Computed values

[GGA-PBEsol] monoclinic RbGaBr₃ (C2/m): transverse speed of sound in a polycrystal = 0.864 km/s, elastic Debye temperature = 87.57 K
[GGA-PBEsol] monoclinic BaPbCdO₂Br₂ (Cm): transverse speed of sound in a polycrystal = 1.571 km/s, elastic Debye temperature = 181.4 K
[PET-OMAD-S+D3(BJ) (machine-learned potential)] CdMg2Zn2S2Te3 (Cm): transverse speed of sound in a polycrystal = 1.911 km/s, elastic Debye temperature = 216.0 K
[GGA-PBEsol] orthorhombic CsBaBr₃ (Pnma): transverse speed of sound in a polycrystal = 1.210 km/s, elastic Debye temperature = 118.0 K